Computed values

## B2 Cu2 Se3 Te1 [P2_1], (20-1)-oriented surface
r2SCAN results
surface formation energy: 0.31 J m-2

## Mg1 Mo2 N3 [P6_3/mmc]
r2SCAN results
ρ_calc: 7.19 g/cc
decomposition energy (negative if stable): 119 meV/atom
cohesive energy per atom: 5.33 eV/atom
density of states at the Fermi level: 0.25 per eV per atom

## Cr1 La2 O6 [C2/c], temperature: 600
Boltzmann equation in PET-OMat, on a structure that the potential relaxed and DFT didn't results
average fractional linewidth Γ/ω at T = 600 K from the phonon BTE with an ML potential: 9.05 %

## B3 Be1 Zr2 [P6/mmm], (10-11)-oriented surface
r2SCAN results
surface formation energy: 3.28 J m-2

## Mg2HgTe3 [Fdd2]
r2SCAN results
bulk modulus: 38 GPa

## Cr1 O4 Ta1 [Pmc2_1]
r2SCAN+U results
cell volume per atom: 11.9 A^3/atom

## K2 Pt3 S6 Sn1 [R-3m]
optB86b-vdW results
E_f: -0.74 eV/atom

## NaCuMgSiS4 [Pc], (110) surface
r2SCAN results
remark: perhaps lowered by a distortion
surface formation energy: 0.42 J m-2

## Ti4N3 [C2/m]
r2SCAN results
calculated band-gap energy: 0.00 eV

## Li1 Lu1 O6 Ti2 [R3]
r2SCAN results
magnetic moment per atom: 0.00 μ_B/atom

## Os1 Re2 [P6_3/mmc], (20-21)-oriented surface
r2SCAN+rVV10 results
workfunction: 5.06 eV

## Rb3Er2Cl9 [P-3m1]
HSE06 results
remark: 4f levels left out
calculated smallest valence-to-conduction band separation at the same k-point: 6.05 eV
calculated Eg^SOC: 5.91 eV